Computed values

DFT (r2SCAN) run on (11-3) La2NiCu2 surface in C2/m, monoclinic, nonmagnetic calculation finished: electron work function = 3.00 eV
DFT (r2SCAN) run on (111) Zr2Fe3Ni surface in Pmma, orthorhombic finished: electron work function = 3.78 eV